Relaxed structures from a DFT study of Cd on In's site at the In core of the 30° Shockley partial in InP (F-43m)

They can include metastable forms and reference structures, such as a clean host or a free molecule. Learned potentials proposed many of the starting structures, and made any amorphous part.

The defect in the dipole's cell (CdIn287P288, charge -1), relaxed in r2SCAN:
576
Lattice="22.3452 -20.4671 0.9988 21.172 20.4671 -0.9253 0 0 16.707" pbc="T T T"
P 13.005 9.786 -0.404
In 27.548 7.226 -0.251
P 27.514 9.778 -0.255
In 15.433 10.626 -0.276
In 29.91 10.642 -0.339
P 15.464 13.19 -0.255
P 17.896 6.386 -0.224
P 25.145 6.374 -0.189
In 20.312 7.226 -0.188
P 20.285 9.782 -0.208
In 22.696 10.628 -0.203
P 22.699 13.184 -0.167
In 17.888 14.04 -0.177
In 25.104 14.036 -0.201
P 22.814 2.967 -0.1
In 17.969 3.834 -0.149
In 25.216 3.82 -0.124
P 17.96 16.601 -0.085
P 25.13 16.59 -0.119
In 20.386 17.467 -0.063
In 15.859 0.44 0.039
In 22.949 0.414 0.04
P 13.521 -0.482 0.141
In 20.706 -2.983 0.175
In 28.003 -2.989 0.249
In 13.549 -3.034 0.292
P 30.529 -7.231 0.395
P 32.981 -3.741 0.383
In 11.178 -6.564 0.481
In 32.947 -6.327 0.49
P 11.226 -4.05 0.492
P 8.739 -7.285 0.62
In 6.347 -3.005 0.736
In 35.442 -2.978 0.81
P 6.391 -0.444 0.87
In 4.058 0.468 0.987
P 42.952 -0.44 1.096
P 35.733 -0.455 1.161
In 40.559 0.423 1.16
P 4.404 3.002 1.237
In 6.86 3.829 1.302
P 6.921 6.387 1.417
In 35.955 3.936 1.475
P 35.987 6.474 1.539
P 9.973 -0.638 1.638
Cd 33.563 0.656 1.591
In 9.361 7.201 1.618
P 11.892 2.92 1.718
P 33.573 3.145 1.695
In 31.152 7.287 1.712
P 31.135 9.83 1.735
In 11.794 10.663 1.667
In 14.303 3.821 1.848
P 14.244 6.38 1.765
P 28.764 6.397 1.835
P 16.653 9.784 1.824
In 26.31 10.629 1.84
In 28.81 3.844 1.88
P 21.526 6.376 1.908
In 16.668 7.225 1.854
In 23.934 7.225 1.897
P 23.904 9.78 1.883
In 19.073 10.629 1.879
P 19.092 13.189 1.912
P 26.305 13.183 1.873
In 21.506 14.042 1.931
P 19.187 2.974 1.96
P 26.426 2.968 1.97
In 21.596 3.822 1.977
P 21.567 16.6 2.02
In 23.979 17.467 1.995
P 24.19 -0.441 2.127
P 31.393 -0.43 2.121
In 12.244 0.41 2.145
In 19.349 0.426 2.14
In 26.59 0.415 2.101
In 21.942 -16.618 2.237
P 16.951 -0.428 2.188
P 19.532 -17.483 2.279
P 22.008 -14.06 2.327
In 24.425 -13.21 2.335
In 22 -6.389 2.339
P 21.934 -3.834 2.267
In 17.104 -2.98 2.299
In 24.347 -2.993 2.278
In 17.221 -13.172 2.382
P 24.446 -10.651 2.369
P 17.21 -10.624 2.418
In 19.619 -9.784 2.37
In 26.868 -9.809 2.416
P 19.588 -7.231 2.355
P 26.858 -7.248 2.388
In 14.755 -6.402 2.444
P 14.711 -3.849 2.406
P 29.243 -3.841 2.367
In 31.662 -2.956 2.414
In 29.281 -6.402 2.464
In 9.963 -3.101 2.478
P 31.726 -10.689 2.563
In 12.377 -9.813 2.56
P 12.359 -7.266 2.606
P 34.16 -7.226 2.604
In 7.533 -6.435 2.714
In 36.595 -6.414 2.825
P 7.56 -3.886 2.774
In 7.824 0.428 2.803
P 36.651 -3.85 2.911
In 39.092 -3.007 3.004
P 2.973 -0.44 3.096
P 39.31 -0.447 3.224
In 0.586 0.435 3.15
In 36.934 0.454 3.245
P 8.134 2.928 3.374
P 37.106 3.004 3.539
In 34.778 7.274 3.648
In 10.593 3.72 3.748
P 10.585 6.306 3.728
In 32.345 3.953 3.757
P 32.357 6.485 3.799
In 13.001 7.207 3.837
P 13.006 9.783 3.775
In 29.924 10.662 3.829
In 27.549 7.243 3.922
P 27.524 9.796 3.92
In 15.43 10.631 3.903
P 15.456 13.198 3.925
P 15.529 2.969 3.974
P 30.003 3.003 3.984
In 17.953 3.815 4.033
In 25.212 3.827 4.047
P 17.889 6.373 3.954
P 25.15 6.381 3.984
In 20.306 7.221 3.99
P 20.287 9.779 3.969
In 22.7 10.632 3.975
P 22.716 13.191 4.008
In 17.881 14.039 4
In 25.124 14.051 3.976
In 30.131 0.454 4.129
P 22.816 2.969 4.072
P 17.943 16.6 4.092
P 25.191 16.611 4.055
In 20.366 17.462 4.114
P 20.586 -0.439 4.215
P 27.767 -0.449 4.228
In 15.661 0.424 4.238
In 22.977 0.418 4.2
P 23.13 -17.475 4.325
In 25.552 -16.614 4.333
In 20.721 -2.99 4.349
In 18.342 -16.612 4.375
P 25.627 -14.057 4.429
In 20.805 -13.202 4.421
P 23.211 -7.24 4.436
In 18.38 -6.394 4.447
P 18.32 -3.841 4.38
P 25.572 -3.843 4.386
In 27.993 -3 4.427
P 13.223 -0.437 4.368
P 18.394 -14.054 4.462
In 28.055 -13.215 4.498
P 28.088 -10.652 4.516
P 20.816 -10.644 4.457
In 16.004 -9.796 4.519
In 23.232 -9.798 4.454
P 15.977 -7.247 4.515
In 25.631 -6.402 4.464
In 13.479 -2.985 4.473
P 13.602 -10.654 4.616
In 30.516 -9.808 4.632
P 30.524 -7.233 4.574
P 32.964 -3.761 4.563
In 11.114 -6.355 4.667
In 32.946 -6.349 4.669
P 11.06 -3.767 4.687
P 8.733 -7.255 4.793
In 6.435 -3 4.905
In 35.412 -3.001 4.991
P 6.737 -0.442 4.996
In 4.294 0.427 5.13
P 35.7 -0.435 5.349
P 42.867 -0.443 5.273
In 40.481 0.435 5.334
P 4.443 2.981 5.404
In 6.885 3.814 5.458
P 6.933 6.377 5.581
In 35.981 3.915 5.658
P 35.973 6.454 5.731
In 33.529 0.677 5.842
In 9.366 7.201 5.786
In 11.796 10.663 5.844
P 11.844 2.883 5.925
P 33.552 3.163 5.872
P 14.232 6.357 5.948
In 31.137 7.299 5.892
P 31.13 9.839 5.907
In 14.274 3.791 6.038
P 28.752 6.405 6.011
In 16.658 7.213 6.03
P 16.651 9.776 5.997
In 26.309 10.623 6.017
P 19.193 2.973 6.133
P 26.408 2.97 6.145
In 28.787 3.855 6.063
P 21.528 6.374 6.083
In 23.936 7.221 6.074
P 23.903 9.776 6.06
In 19.071 10.625 6.054
P 19.095 13.185 6.082
P 26.3 13.175 6.056
In 21.51 14.042 6.101
In 21.602 3.82 6.153
P 21.574 16.601 6.182
In 23.985 17.477 6.151
P 16.971 -0.438 6.285
P 24.152 -0.448 6.312
P 31.357 -0.442 6.269
In 19.364 0.423 6.276
In 26.536 0.418 6.288
In 21.927 -16.614 6.417
P 19.512 -17.478 6.458
P 22 -14.057 6.504
In 24.416 -13.201 6.514
P 24.444 -10.644 6.545
P 19.582 -7.237 6.54
In 21.994 -6.395 6.521
P 14.711 -3.858 6.533
P 21.927 -3.841 6.452
P 29.245 -3.829 6.549
In 17.103 -2.988 6.455
In 24.338 -2.999 6.459
In 17.212 -13.183 6.564
P 17.203 -10.633 6.604
In 19.613 -9.791 6.551
In 26.868 -9.804 6.597
P 26.86 -7.242 6.566
In 14.759 -6.41 6.601
In 29.284 -6.397 6.646
In 31.678 -2.993 6.617
In 12.103 0.398 6.564
P 31.728 -10.689 6.738
In 12.375 -9.819 6.696
P 12.36 -7.274 6.694
P 34.159 -7.226 6.786
In 7.528 -6.45 6.904
In 9.929 -3.097 6.915
In 36.589 -6.398 7.004
P 7.53 -3.905 6.995
P 36.633 -3.826 7.098
In 39.083 -3.005 7.183
P 2.996 -0.428 7.18
In 7.684 0.447 7.227
In 0.601 0.436 7.259
P 39.269 -0.443 7.409
In 36.89 0.461 7.527
P 8.091 2.965 7.575
P 9.933 -0.629 7.744
P 37.092 3.009 7.742
In 34.765 7.294 7.838
In 10.564 3.741 7.941
P 10.576 6.321 7.907
In 32.326 3.947 7.997
P 32.349 6.483 7.965
In 12.998 7.212 8.013
P 13.006 9.787 7.952
In 29.909 10.642 8.01
P 15.56 2.972 8.148
P 17.898 6.384 8.129
In 27.543 7.228 8.112
P 20.286 9.78 8.145
P 27.513 9.78 8.1
In 15.432 10.632 8.074
P 15.463 13.199 8.091
P 29.981 3.005 8.151
In 17.971 3.832 8.205
In 25.212 3.819 8.238
P 25.143 6.373 8.166
In 20.314 7.224 8.166
In 22.698 10.627 8.152
P 22.7 13.183 8.185
In 17.889 14.041 8.171
In 25.105 14.035 8.152
P 25.132 16.589 8.233
In 30.106 0.463 8.319
P 22.812 2.965 8.255
P 17.961 16.602 8.256
In 20.387 17.469 8.283
P 20.54 -0.434 8.4
P 27.743 -0.45 8.378
In 15.862 0.439 8.393
In 22.943 0.412 8.391
P 23.135 -17.477 8.488
In 25.56 -16.616 8.491
In 20.703 -2.986 8.528
P 13.524 -0.482 8.496
In 18.332 -16.613 8.562
P 18.39 -14.057 8.642
P 25.63 -14.059 8.594
In 20.801 -13.205 8.601
P 20.816 -10.648 8.635
In 23.231 -9.801 8.633
P 23.212 -7.244 8.613
In 18.365 -6.389 8.626
In 25.63 -6.403 8.643
P 18.297 -3.833 8.559
P 25.568 -3.846 8.562
In 13.55 -3.035 8.646
In 27.984 -2.996 8.611
In 28.061 -13.227 8.665
P 28.09 -10.66 8.691
In 15.988 -9.79 8.698
P 15.956 -7.237 8.695
P 13.575 -10.622 8.794
In 30.517 -9.812 8.808
P 30.525 -7.235 8.753
In 11.178 -6.565 8.835
P 11.227 -4.051 8.847
P 32.977 -3.759 8.756
In 32.947 -6.345 8.852
P 8.739 -7.285 8.971
In 6.349 -3.006 9.088
In 35.418 -2.929 9.19
P 6.393 -0.444 9.221
In 4.061 0.469 9.335
P 42.937 -0.437 9.428
In 40.54 0.427 9.482
P 35.589 -0.382 9.568
P 4.406 3.002 9.589
In 6.861 3.83 9.655
P 6.922 6.388 9.771
In 35.921 3.896 9.859
P 35.969 6.443 9.903
P 9.974 -0.638 9.991
P 33.517 3.129 10.047
In 9.362 7.201 9.972
In 11.796 10.664 10.024
P 11.893 2.92 10.072
P 14.245 6.379 10.12
In 31.139 7.298 10.07
P 31.131 9.839 10.085
In 14.304 3.821 10.202
P 28.761 6.39 10.192
In 16.669 7.225 10.205
P 16.654 9.785 10.171
P 23.905 9.779 10.238
In 19.073 10.63 10.231
In 26.311 10.629 10.197
P 26.305 13.183 10.228
P 19.189 2.973 10.316
P 26.425 2.967 10.33
In 21.599 3.82 10.335
In 28.816 3.834 10.276
P 21.527 6.375 10.263
In 23.936 7.223 10.256
P 19.092 13.19 10.261
In 21.507 14.043 10.281
In 23.978 17.468 10.345
P 31.257 -0.457 10.387
P 21.567 16.602 10.367
P 16.954 -0.429 10.543
P 24.169 -0.446 10.484
In 12.246 0.41 10.498
In 19.354 0.425 10.497
In 26.562 0.415 10.469
P 19.522 -17.483 10.63
In 21.934 -16.62 10.588
P 21.927 -3.84 10.621
In 24.338 -2.998 10.635
P 22.003 -14.062 10.679
In 17.203 -13.188 10.742
In 24.422 -13.213 10.689
P 24.443 -10.654 10.722
In 19.611 -9.792 10.725
P 26.854 -7.252 10.742
P 19.583 -7.238 10.709
In 21.994 -6.394 10.694
P 29.227 -3.846 10.726
In 17.105 -2.981 10.653
In 33.5 0.664 10.699
P 17.202 -10.637 10.773
In 26.865 -9.813 10.77
In 14.755 -6.403 10.798
In 29.276 -6.406 10.822
P 14.712 -3.849 10.76
In 9.963 -3.101 10.831
In 31.643 -2.965 10.774
P 31.727 -10.688 10.917
In 12.376 -9.813 10.917
P 12.359 -7.266 10.959
P 34.164 -7.225 10.964
In 7.533 -6.435 11.067
P 7.56 -3.886 11.128
In 36.598 -6.403 11.171
In 7.822 0.428 11.156
P 36.66 -3.839 11.253
In 39.108 -3.011 11.353
P 2.971 -0.439 11.44
In 0.585 0.436 11.486
P 39.362 -0.458 11.558
In 36.975 0.383 11.643
P 8.134 2.927 11.727
P 37.097 2.963 11.902
In 34.776 7.276 12.012
In 10.593 3.72 12.102
P 10.585 6.306 12.082
P 13.007 9.782 12.13
In 32.381 3.99 12.176
P 32.348 6.516 12.152
In 13.001 7.207 12.191
In 29.923 10.664 12.186
P 15.529 2.969 12.328
P 30.042 2.968 12.34
P 17.889 6.374 12.307
P 25.153 6.378 12.342
In 20.306 7.222 12.344
In 27.555 7.238 12.285
P 20.286 9.781 12.322
P 27.525 9.792 12.276
In 15.432 10.628 12.251
In 22.699 10.634 12.329
P 15.46 13.192 12.267
In 25.123 14.053 12.329
P 22.822 2.969 12.432
In 17.954 3.816 12.386
In 25.221 3.822 12.414
P 22.713 13.193 12.362
In 17.883 14.036 12.353
P 17.95 16.595 12.444
P 25.188 16.614 12.409
In 30.13 0.391 12.529
In 20.37 17.461 12.465
P 27.743 -0.453 12.583
P 20.59 -0.438 12.575
In 15.662 0.424 12.592
In 22.983 0.418 12.569
P 23.128 -17.474 12.672
In 18.318 -16.623 12.729
In 25.551 -16.613 12.683
P 18.321 -3.84 12.735
P 25.565 -3.848 12.74
In 20.721 -2.989 12.706
P 13.224 -0.437 12.722
P 18.39 -14.062 12.815
P 25.629 -14.056 12.781
In 20.8 -13.207 12.774
P 20.813 -10.648 12.81
In 23.229 -9.801 12.808
P 23.208 -7.244 12.789
In 18.38 -6.393 12.801
In 25.627 -6.405 12.82
In 13.479 -2.985 12.826
In 27.982 -2.999 12.791
In 28.056 -13.212 12.851
P 28.091 -10.648 12.87
In 16.005 -9.795 12.874
P 15.978 -7.246 12.869
P 30.533 -7.225 12.927
P 32.99 -3.731 12.91
P 13.604 -10.652 12.97
In 30.52 -9.801 12.985
In 11.114 -6.354 13.02
In 32.952 -6.319 13.021
P 11.06 -3.766 13.04
P 8.733 -7.254 13.148
In 6.432 -3 13.258
P 6.731 -0.441 13.349
In 35.461 -2.975 13.354
In 4.287 0.427 13.482
In 33.605 0.658 13.51
P 42.896 -0.446 13.619
In 40.518 0.433 13.678
P 35.858 -0.469 13.784
P 4.441 2.982 13.756
In 6.883 3.814 13.811
P 6.932 6.377 13.934
In 35.961 3.901 14.014
P 35.983 6.448 14.084
In 9.366 7.202 14.139
P 33.574 3.111 14.232
In 11.794 10.668 14.196
P 11.843 2.882 14.278
P 14.232 6.357 14.301
In 31.137 7.306 14.255
P 16.649 9.777 14.349
P 31.129 9.845 14.264
In 14.273 3.79 14.392
In 28.827 3.828 14.413
P 21.528 6.376 14.437
P 28.762 6.387 14.366
In 16.657 7.214 14.382
In 23.937 7.222 14.428
P 23.903 9.777 14.413
In 19.07 10.626 14.408
In 26.309 10.624 14.371
P 19.093 13.187 14.439
P 26.299 13.176 14.409
P 19.193 2.975 14.488
P 26.431 2.969 14.505
In 21.602 3.821 14.507
In 21.507 14.044 14.455
P 21.571 16.603 14.539
In 23.982 17.478 14.507
P 16.971 -0.436 14.64
P 31.495 -0.371 14.606
In 19.365 0.425 14.633
P 24.173 -0.443 14.679
In 26.566 0.416 14.666
P 19.516 -17.477 14.803
In 21.927 -16.613 14.766
P 21.93 -3.837 14.807
In 17.103 -2.987 14.81
In 24.342 -2.995 14.815
P 22.004 -14.056 14.855
In 17.214 -13.183 14.917
In 24.419 -13.199 14.866
P 24.448 -10.641 14.898
In 19.616 -9.789 14.905
In 26.872 -9.799 14.949
P 19.585 -7.235 14.894
P 26.868 -7.236 14.917
In 21.997 -6.393 14.875
P 14.711 -3.856 14.886
P 29.267 -3.815 14.895
In 31.69 -2.909 14.941
In 12.1 0.398 14.917
P 17.207 -10.632 14.958
In 12.375 -9.815 15.048
P 12.36 -7.27 15.047
In 14.76 -6.408 14.954
In 29.293 -6.381 14.995
P 31.728 -10.689 15.09
P 34.16 -7.221 15.135
In 7.527 -6.45 15.259
P 7.528 -3.905 15.349
In 9.927 -3.097 15.268
In 36.599 -6.422 15.355
P 36.664 -3.866 15.443
In 39.099 -3.004 15.539
P 2.997 -0.427 15.537
In 0.601 0.436 15.621
In 7.68 0.447 15.58
P 39.369 -0.453 15.771
In 37.001 0.448 15.872
P 8.088 2.965 15.928
P 9.93 -0.629 16.097
P 37.118 3.006 16.088
In 34.768 7.302 16.177
In 10.562 3.741 16.294
In 32.38 3.935 16.329
P 10.575 6.321 16.26
P 32.359 6.478 16.315
In 12.996 7.212 16.365
P 15.559 2.972 16.501
P 30.025 2.994 16.513
P 27.826 -0.436 16.743
In 30.225 0.443 16.681
P 23.134 -17.475 16.841
In 25.559 -16.616 16.844
P 20.545 -0.431 16.756
In 18.344 -16.61 16.913
P 25.631 -14.058 16.947
P 18.299 -3.83 16.913
P 25.583 -3.837 16.914
P 18.403 -14.053 16.993
In 20.81 -13.2 16.953
In 28.062 -13.225 17.018
P 28.092 -10.658 17.043
P 20.823 -10.643 16.988
In 15.991 -9.785 17.049
In 23.237 -9.795 16.986
P 15.959 -7.232 17.048
P 23.22 -7.238 16.966
In 18.367 -6.385 16.979
In 25.638 -6.396 16.994
P 13.578 -10.615 17.145
In 30.518 -9.807 17.16
